At the r2SCAN+rVV10 level, CuC6O4N6H4(310) surface (C2/m, no. 12) shows a surface formation energy of 0.34 J/m².

According to r2SCAN, the (100) surface of La5Ru2 (C2/c) has a surface formation energy of 0.70 J/m².

According to r2SCAN, BiInNb6(210) surface (Pm-3, no. 200) has a surface formation energy of 1.89 J/m².

According to r2SCAN+rVV10, SnMg3Cs2P4(010) surface (Cm, no. 8) has a surface formation energy of 0.64 J/m².